compound; symmetry; case; functional; remark; specific surface energy [J/m²]
BaCu2NaSb2; P-3m1, trigonal; (10-11) surface plane; r²SCAN+rVV10; perhaps lowered by a distortion; 0.62
BiCa7F16LiS4Y2; I4mm, tetragonal; (1 0 7) surface plane; r²SCAN+rVV10; may be polar; 0.80
BiLa2Mg; Fm-3m, cubic; (2 1 1) surface plane; DFT (r2SCAN); -; 0.64
Au2Ta; P6/mmm, hexagonal; (11-21) surface plane; r²SCAN+rVV10; -; 2.19
Ag3CdIn4; R-3m, rhombohedral; (21-31) surface plane; r²SCAN+rVV10; -; 0.66
Hf2IrAl3; P21/m; (10-1) surface; DFT (r2SCAN); -; 1.70
BaO3Pt; Pnma, orthorhombic; (0 0 1) surface plane; DFT (r2SCAN); -; 0.59
Ca2InIr3; R-3m, rhombohedral; (01-12) surface plane; DFT (r2SCAN); -; 1.27